Computed values

According to HSE06 hybrid DFT, CrVO4-type TiPO4 in Cmcm (wavelength: 193) has a n(193 nm, HSE06) of 2.28 and a birefringence at 193 nm from the HSE06 band structure of 0.608.
At the Boltzmann equation in r2SCAN+U level, CaCrF5 in C2/c, No. 15 (temperature: 300) (remark: without scattering by spins) shows a r2SCAN+U direction-averaged lattice thermal conductivity κL at room temperature of 2.82 W/(m·K), a r2SCAN+U BTE phonon thermal conductivity κph in the direction of poorest heat conduction at room temperature of 1.88 W/(m·K) and a ratio of maximum to minimum directional lattice thermal conductivity at room temperature from the Boltzmann transport equation with r2SCAN+U of 1.86.